DFT results

the Σ3 (11-1)/(-1-15)[1-10] asymmetric tilt grain boundary in diamond-cubic Ge / HSE06 (remark: not checked against measurements; may depend on the cell's size) / interfacial energy of the grain boundary 0.616 J/m²
amorphous phase of InGaZnO₄ (270 K/ps quench), O atom (bonded to 3 In and 1 Ga; 3.12 Å from the defect) at interstitial H (charge -1; as a hydroxyl; nearest metals Zn at 2.6 Å, In at 2.7 Å, In at 2.7 Å, In at 2.7 Å and In at 2.9 Å) / r2SCAN (remark: not checked against measurements; a learned potential made the glass; it may ionize in a larger cell; metals trap two of the electrons, and in HSE06 such forms are almost never as stable as charge +1; without the cell's charged background, about 0.2 eV higher per unit of positive charge; with the core hole its sign may differ) / O 1s binding energy shift in the initial-state approximation, relative to the O mean in the pristine film -0.02 eV / initial-state contribution to the O 1s binding energy shift, referenced to the same atom with no defect present -0.04 eV
free-standing 2H-MoTe₂ monolayer with Mn at the Mo site / HSE06 (remark: the defect holds the carrier little better than the perfect sheet does; such values missed their lab check) / trap level E_t − E_v (−1/−2) 1.69 eV / trap depth E_c − E_t (−1/−2) -0.12 eV / (-1/-2) charge transition level relative to the vacuum level -3.52 eV
bare Mo(110), reaction AlEt3 → AlEt2* + Et* (AlEt3 = triethylaluminium), 1.12 nm² cell / RPBE//r²SCAN+rVV10 (remark: r2SCAN+rVV10 missed its lab check on barriers) / activation energy from the adsorbed state 0.13 eV / ΔE‡ relative to the separated reactants -0.32 eV
a-In–Ga–Zn–O with cation ratio In:Ga:Zn = 5:1:6, In atom (bonded to 5 O; 3.23 Å from the defect) at interstitial H (charge -1; as a hydroxyl; nearest metals Zn at 2.4 Å, Ga at 2.5 Å, Zn at 2.6 Å, In at 2.8 Å and In at 3.0 Å) / HSE06 on r²SCAN geometries (remark: such values missed their lab check, which had only other elements; a learned potential made the glass; it may ionize in a larger cell; metals trap two of the electrons, and in HSE06 such forms are almost never as stable as charge +1) / ¹¹⁵In nuclear quadrupole coupling constant (C_Q) -140 MHz
polar orthorhombic HfO₂ (space group 29) with cation-site Mg at 6.25% and compensating O vacancies on 3.12% of the O sublattice, stress-free, one Hf₃₀Mg₂O₆₂ SQS, monodomain, 1 = long axis, 3 = polarization direction with fluorite as the nonpolar reference / r2SCAN (remark: not checked against measurements) / piezo coefficient d33 -0.8 pm/V / piezo coefficient d31 -2.2 pm/V / piezo coefficient d32 -1.7 pm/V / piezo coefficient d15 -1.1 pm/V / piezo coefficient d24 7.4 pm/V / d33,f piezo coefficient of a clamped thin film (c-axis direction) -1.90 pm/V
P–Br pair (neutral atoms, isolated), lowest electronic state found, relative to the separated-atom limit / scalar-relativistic ωB97M-V (remark: not checked against measurements) / interatomic potential at 0.2 Å 9873.6 eV / interatomic potential at 0.25 Å 6113.5 eV / interatomic potential at 0.3 Å 3966.0 eV / interatomic potential at 0.35 Å 2702.6 eV / interatomic potential at 0.4 Å 1928.1 eV / interatomic potential at 0.45 Å 1426.7 eV
polar orthorhombic HfO₂ (space group 29) with cation-site Ni at 6.25% and compensating O vacancies on 3.12% of the O sublattice, stress-free boundary conditions, one quasirandom Hf₃₀Ni₂O₆₂ simulation cell, whole-cell polarization switching that swaps polar and spacer layers / r²SCAN+rVV10 (remark: another path to the same state is lower) / cell volume per cation at the saddle point 35.30 Å³ / calculated band gap (at the transition state) 1.89 eV
polar orthorhombic Hf₀.₅Zr₀.₅O₂ (space group 29) with cation-site Er at 6.25% and compensating O vacancies on 1.56% of the O sublattice, cell relaxed to zero stress, single Hf₁₅Zr₁₅Er₂O₆₃ SQS, all units switched together via the tetragonal structure / r²SCAN+rVV10 (remark: not checked against measurements) / energy barrier to polarisation reversal, ΔE_b 46.0 meV per formula unit / total energy change on polarization reversal with the dopant configuration frozen 14.6 meV per formula unit / P_sp (half the switching charge along c) 49.0 μC/cm²
aqueous cleavage of the Si-H bond of Si(OSiH3)3-H (a cluster model of silicon's native oxide) by HF with H3O⁺, associative route in 1 M pre-associated etchant with 3 extra explicit solvent waters / ωB97M-V/C-PCM//B3LYP-D4 (remark: this method missed its lab check) / G(reactant complex) − G(separated reactants) at 25 °C 51.0 kJ/mol / ΔG‡(TS1) relative to separated reactants (Si–F formation + 2 H transfers, 25 °C) 87.6 kJ/mol / free energy of the adduct intermediate relative to the isolated reactants at 25 °C 80.8 kJ/mol / ΔG‡ of TS2 (Si–H scission with H transfer, 25 °C) measured from the separated reactants 107.6 kJ/mol / ΔG of the product complex vs. separated reactants (25 °C) -73.3 kJ/mol
freestanding Hf₀.₅Zr₀.₅O₂ membrane with (101) faces and 8 cation layers, derived from the polar oIII polymorph (Pca2_1), polar axis: c, ordering: alternate Hf and Zr planes, cell area: 37 Å², adsorbed per face: 1 H₂O/cell, positive-to-negative face transfer: 1 H⁺/cell / r²SCAN+rVV10 (remark: not checked against measurements) / interlayer spacing between cation layers 1 and 2 (numbered from the positively polarized surface) 1.648 Å / interlayer spacing between cation layers 2 and 3 (numbered from the positively polarized surface) 1.839 Å / interlayer spacing between cation layers 3 and 4 (numbered from the positively polarized surface) 1.827 Å / interlayer spacing between cation layers 4 and 5 (numbered from the positively polarized surface) 1.813 Å / interlayer spacing between cation layers 5 and 6 (numbered from the positively polarized surface) 1.799 Å / interlayer spacing between cation layers 6 and 7 (numbered from the positively polarized surface) 1.856 Å
aqueous Si–N hydrolysis of the Si(NH₂)(OH)₂-NH₂ cluster model of SiN_x with water as the attacking species, associative route in pure H₂O, 3 explicit waters in addition to the reactants / r²SCAN-D4/SMD//B3LYP-D4 (remark: this method missed its lab check; in ωB97M-V/SMD it lies below a neighboring minimum, so is no barrier from that side) / TS3 Gibbs energy vs. free reactants (2 H transfers, 25 °C) 27.7 kJ/mol